Computed values

Crystal & Case & Method & Remark & Result \\
\hline
otherwise hydrogen-terminated Si(110) surface & band of the antisymmetric Si-Cl stretch of Cl bonded to Si (one mode per cell) at the reacting site after the step SiHCl3(g) → SiHCl2* + Cl* (at two bonded surface atoms (bare Ge and bare Ge)), 1.3 nm² per periodic cell & rev-vdW-DF2 & not checked against measurements; the product may have lower forms & IIR per cell (E ⊥ surface) 0.2 km/mol \\
Mn diffusion along the Σ11 (113)[1-10] symmetric tilt grain boundary in fcc Rh & - & r2SCAN & this method missed its lab check & ΔE_seg (reference: most stable solute site in bulk Rh, negative = segregation favored) -0.08 eV \\
polar orthorhombic (Pca21) Hf0.25Zr0.75O2 with Ba on 3.12% of the cation sites and compensating vacancies on 1.56% of the O sites & stress-free, one quasi-random Zr24Hf7BaO63 cell & PBEsol & not checked against measurements & cell length a 5.270 Å; unit-cell dimension along the b axis 5.045 Å; lattice constant c 5.091 Å \\
reaction Ir(C2H4)2(acac)* → Ir(C2H4)2* + acac* on Ir(211) precovered with 2.2 Si per nm² & 1.82 nm² cell, acac: acetylacetonate & harmonic transition-state theory on rev-vdW-DF2 & this method missed its lab check on clean surfaces' barriers; may be too fast, as any rise to the separated fragments isn't counted & log10 of the probability of reaction per surface impingement from the gas at 300 °C 0.0 \\
non-crystalline GeS₂ & reaction S-S + NH3 → S-NH2 + H-S of one molecule with one S-S bond, at the bond with the lowest-energy activated complex found & rev-vdW-DF2 on r²SCAN+rVV10 geometries & barely checked against measurements; a learned potential made the glass; probably about 0.2 eV too low, to judge by coupled cluster on molecules; includes the molecule's move from another atom, where it may react more easily & ETS − E(lowest state of the molecule beside the bond) 1.90 eV \\
cubic Y2O3 & Mn on Y's site, on the Y site with 6 O neighbours at a mean 2.28 Å, net spin 4 μB at charge 0 and 5 μB at charge -1 & DD-r²SCAN & the host also self-traps holes; such values missed their lab check & 0 K emission peak width (FWHM) for capture of a VBM hole by the -1 charge state 0.53 eV \\
Hf-doped zinc-blende Zn₀.₆₇Mg₀.₃₃O (4.17% of cation sites) with 4.17% compensating cation vacancies & σ = 0, single SQS configuration, Zn₂₈Mg₁₆Hf₂O₄₈ & r2SCAN & not checked against measurements & cell length a 4.553 Å \\
hydroxylated ZnO (wurtzite) (0001), 5.6 bridging OH/nm^2 & reaction OH* + N2H4 → NHNH2* + H2O (surface group's replacement), in-plane supercell area 1.08 nm² & HSE06-D3(BJ)//r²SCAN+rVV10 & not checked against measurements; a more strongly bound state lies off this path; the polar slab has an unscreened field & adsorption energy of the reactant before it reacts (negative values mean binding) -1.49 eV \\